biaxially strained GaN(10-10) (+3.0% in plane, otherwise clean), reaction CH3* + H* → CH4(g) (recombinative desorption) at two bonded surface atoms (Ga-CH3 and N-H), slab model with a 1.40 nm² lateral cell by r2SCAN+rVV10 -> ΔZPE‡ -0.15 eV, zero-point correction to ΔE_rxn, to the separated products -0.08 eV
corundum (aluminium oxide), Al-site vacancy, total magnetization (μB): 1 for q = -2, 0 for q = -3 by DFT-r2SCAN (remark: less sure for a partly filled level; such values missed their lab check) -> Franck–Condon energy E_FC in final charge state -2, from the ground-state geometry of initial charge state -3 0.55 eV, electron–phonon coupling strength (Huang–Rhys factor) in charge state -2, from the geometry of charge state -3 6.2, ħΩ (charge -2, -2/-3 configuration coordinate) 62 meV, Franck–Condon energy E_FC in final charge state -3, from the ground-state geometry of initial charge state -2 0.59 eV, electron–phonon coupling strength (Huang–Rhys factor) in charge state -3, from the geometry of charge state -2 6.5, ħΩ (charge -3, -2/-3 configuration coordinate) 67 meV
amorphous InGaZnO4, O atom (bonded to 2 In and 1 Ga; 3.19 Å from the defect) at an O vacancy holding one H (charge -1; as H on metal; the missing O was bonded to 1 In, 2 Ga and 1 Zn; nearest metals Ga at 1.8 Å, Ga at 2.1 Å, In at 2.3 Å, Zn at 2.4 Å and In at 3.7 Å) by DFT-r2SCAN (remark: such values missed their lab check; a learned potential made the glass; metals trap two of the electrons, and in HSE06 such forms are almost never as stable as charge +1) -> electric quadrupole coupling constant C_Q of the O-17 nucleus 4.52 MHz, asymmetry parameter η of the electric field gradient tensor 0.83
aqueous-phase Si–Cl scission of SiCl3-Cl by the OH⁻ ion, associative pathway, 3 additional explicit waters, etchant concentration 1 mol/L by PBE0-D3(BJ)/SMD//B3LYP-D4 (remark: this method missed its lab check) -> effective activation Gibbs energy at 25 °C (maximum rise above the lowest preceding minimum, reactants included) 55.8 kJ/mol, decadic logarithm of the Eyring–Polanyi rate per bond in s⁻¹ at 25 °C with etchant at 1 mol dm⁻³ 3.0
alpha-quartz silicon(IV) oxide (space group No. 154), N substitutional on O neighboring Na in an interstitial position, q = 0 by DFT-r2SCAN (remark: such values missed their lab check) -> initial-state ΔBE(O 1s) vs. defect-free crystal (single atom at r = 2.2 Å from defect center) -0.16 eV, initial-state ΔBE(O 1s) vs. defect-free crystal (single atom at r = 2.8 Å from defect center) 0.53 eV, O 1s BE shift vs. the defect-free crystal in the initial-state approximation (single atom 2.9 Å from the defect centre, 3rd highest in value of 3 environments at this distance) -0.61 eV, initial-state O 1s core-level binding energy shift relative to the pristine crystal for an atom 2.9 Å from the defect center (2nd highest value among 3 inequivalent site types at that distance) -0.54 eV, initial-state O 1s core-level binding-energy shift relative to the perfect crystal (single atom 2.9 Å from the defect center, highest value among 3 inequivalent sites at that distance) 0.55 eV, initial-state ΔBE(O 1s) vs. defect-free crystal (single atom at r = 3.1 Å from defect center) -0.44 eV
Bi_5 cluster adsorbed on W(110), most stable structure located, not reacted with the substrate by DFT-PBEsol (remark: the same calculation in r2SCAN+rVV10 missed its lab check; a larger cell may hold a lower, longer shape) -> adatom detachment energy (one atom, final state an isolated adatom) 0.09 eV
reaction WO2Cl2* + H* → WO2Cl* + HCl* on Si-terminated tetragonal WSi2(112) by RPBE//rev-vdW-DF2 -> activation energy relative to the separately adsorbed reactants 1.88 eV
ZrO2 in the polar orthorhombic Pca2_1 structure with Gd replacing 6.25% and Ge replacing 3.12% of the cations, charge-balanced by vacancies on 1.56% of the O sites, stress-free, one Zr29Gd2GeO63 SQS, homogeneous ferroelectric reversal, oxygen shifting across the cation planes via the Pbcm phase by DFT-r2SCAN (remark: the same calculation in r2SCAN+rVV10 missed its lab check; real films switch at far lower fields) -> E_c (intrinsic, max. path slope, forward) 18.9 MV/cm, intrinsic coercive field from the maximum slope of the switching path, backward 16.2 MV/cm